Task: estimate the r2SCAN+rVV10 result for FrBaSbS4 (No. 11).
Answer: electron effective mass along the b axis 0.46 m₀, electron mass 15° off the c-axis 0.88 m₀ and electron effective mass at 15° from the normal to the bc plane 1.6 m₀

Q: What does r2SCAN+U give for Mn2CrF6 (No. 136)?
A: The in-plane (ab) electron effective mass is 1.7 m₀ and the c-axis electron effective mass is 1.8 m₀.

Q: What does r2SCAN+rVV10 give for C4H8N2O4 (No. 61)?
A: The electron effective mass along the b axis is 1.8 m₀, the effective electron mass in the a direction is 3.3 m₀ and the c-axis electron effective mass is 10 m₀.

Task: estimate the r2SCAN+U result for V(CO3)2 (No. 122).
Answer: in-plane (ab) electron effective mass 1.3 m₀ and c-axis electron effective mass 1.2 m₀

Task: estimate the r2SCAN+rVV10 result for C9H15NO2 (No. 1).
Answer: effective electron mass in the a direction 1.9 m₀ and electron mass 10° off the c-axis 26 m₀

Q: What does r2SCAN meta-GGA give for AcScO2S (No. 99)?
A: The in-plane (ab) electron effective mass is 3.0 m₀ and the c-axis electron effective mass is 0.34 m₀.

Task: estimate the r2SCAN meta-GGA result for Tb(SO4)(OH) (No. 14).
Answer: electron m* at 17° relative to the a axis 2.6 m₀, electron effective mass along a direction 17° from the reciprocal axis c* 3.5 m₀ and electron effective mass along the b axis 4.9 m₀

Q: What does r2SCAN+U+rVV10 give for RbFeRuCl6 (No. 5)?
A: The electron effective mass at 13° from the normal to the bc plane is 8.2 m₀, the electron effective mass along the b axis is 8.8 m₀ and the electron mass 13° off the c-axis is 43 m₀.

Q: What does r2SCAN meta-GGA give for YCrO4F (No. 12)?
A: The electron effective mass me* at 7° to [10−1] is 1.7 m₀, the electron effective mass along the b axis is 2.5 m₀ and the electron effective mass me* at 12° to [101] is 2.7 m₀.

Task: estimate the r2SCAN+rVV10 result for ZnIn2Te4 (I-42m).
Answer: in-plane (ab) electron effective mass 0.20 m₀ and c-axis electron effective mass 0.22 m₀

Q: What does r2SCAN meta-GGA give for KLiSnF4 (No. 11)?
A: The electron effective mass along the b axis is 0.69 m₀, the effective electron mass in the a direction is 0.81 m₀ and the out-of-plane (⊥ ab) electron effective mass m* is 16 m₀.

Task: estimate the r2SCAN+rVV10 result for C12H30IN6NaO6 (No. 148).
Answer: in-plane (ab) electron effective mass 0.59 m₀ and c-axis electron effective mass 0.86 m₀

Task: estimate the r2SCAN+rVV10 result for CaBiSe2F (No. 129).
Answer: in-plane (ab) electron effective mass 0.13 m₀ and c-axis electron effective mass 8.0 m₀

Q: What does r2SCAN+rVV10 give for Sr4SbNTe (Cmcm)?
A: The c-axis electron effective mass is 0.25 m₀, the effective electron mass in the a direction is 0.25 m₀ and the electron effective mass along the b axis is 0.87 m₀.

Task: estimate the r2SCAN+U+rVV10 result for Mg2VCl6 (No. 12).
Answer: electron effective mass along the b axis 2.1 m₀

Q: What does r2SCAN+rVV10 give for K2La2PaS6 (No. 12)?
A: The electron effective mass at 13° from the normal to the bc plane is 2.7 m₀, the electron effective mass along the b axis is 3.1 m₀ and the electron mass 13° off the c-axis is 4.7 m₀.

Q: What does r2SCAN+rVV10 give for C11H11N3 (C2)?
A: The electron effective mass along a direction 4° from the reciprocal axis c* is 2.3 m₀, the electron m* at 4° relative to the a axis is 6.0 m₀ and the electron effective mass along the b axis is 13 m₀.

Task: estimate the r2SCAN+rVV10 result for Rb2TiBr5Cl (I4mm).
Answer: in-plane (ab) electron effective mass 2.0 m₀ and c-axis electron effective mass 7.7 m₀

Task: estimate the r2SCAN+rVV10 result for ordered Cs0.25Rb0.25Na0.5Cl (No. 10).
Answer: electron effective mass along the b axis 0.42 m₀, effective electron mass in the a direction 0.42 m₀ and out-of-plane (⊥ ab) electron effective mass m* 0.47 m₀

Q: What does r2SCAN+U give for Li4MnRhO6 (No. 5)?
A: The electron effective mass along the b axis is 3.7 m₀, the electron effective mass at 5° from the normal to the bc plane is 7.2 m₀ and the electron mass 5° off the c-axis is 18 m₀.

Task: estimate the r2SCAN meta-GGA result for SnGeO3 (No. 148).
Answer: in-plane (ab) electron effective mass 0.81 m₀ and c-axis electron effective mass 0.48 m₀

Q: What does r2SCAN+rVV10 give for C14H10CdN6Zn (No. 66)?
A: The electron effective mass along the b axis is 5.5 m₀, the c-axis electron effective mass is 8.2 m₀ and the effective electron mass in the a direction is 12 m₀.

Task: estimate the r2SCAN+U result for RbMn(NO2)3 (No. 146).
Answer: in-plane (ab) electron effective mass 10 m₀ and c-axis electron effective mass 12 m₀

Q: What does r2SCAN meta-GGA give for BiZnO3 (R3)?
A: The in-plane (ab) electron effective mass is 1.5 m₀ and the c-axis electron effective mass is 0.97 m₀.